Simulation summary

Crystal  Symmetry  System  Method  Remark  Workfunction [eV]  experiment
tetragonal chromium monoboride  -  (110) face, 6.1 Å film  r2SCAN  -  5.06  CrB (Cmcm): work function = 3.03 eV (298 K)
intermetallic NiFe  -  thin (101)-oriented layer, about 10 Å thick, with Mn for the outermost Fe  PBE  -  4.57  -
iron trichloride  -  Hf_Fe center in a sheet, 1 in 8  LAK  -  6.35  -
chromium platinum selenide (CrPt3Se8)  P2/m  free-standing 2D crystal, 1 layer  HSE06  doubtful: this k-mesh is coarse for a metal  5.85  -
intermetallic Mn3Pt  P6_3/mmc  (0001) face, 7.9 Å film  PBE  doubtful  4.80  -
tantalum disulphide  -  free-standing 2D crystal, under +4% of biaxial strain in its plane  PBE  -  5.98  -
HfTiSi4  F222  (110) surface, 4.3 Å film  RPBE  -  3.26  -
titanium molybdenum nitride (Ti3MoN2)  Imm2  (010) face, 8.4 Å film  PBE  -  3.57  -
molybdenum monophosphide  P-6m2  (11-20) face, 6.4 Å film  PBEsol  -  4.61  -
FeCo2Pt  Pmmm  (110) surface, 4.2 Å film  PBEsol  -  5.21  -
Fe4Co  I4/m  (110) surface, 13.5 Å film  PBE  -  4.04  -
GeSiCSn  R3m  (11-20) face, 5.6 Å film  PBEsol  -  4.84  -
copper monoxide  -  thin (101)-oriented layer, about 10 Å thick, with Se for the outermost O  RPBE+D3  -  4.84  -
Co2NiSi6  P-3m1  (10-10) surface, 13.0 Å film  LDA  -  4.94  -
intermetallic BaSrBi  I4/mmm  (100) face, 7.6 Å film  PBEsol  -  2.55  -
hafnium zirconium hydride (HfZrH4)  C2/m  (010) face, 5.3 Å film  PBE  -  2.73  -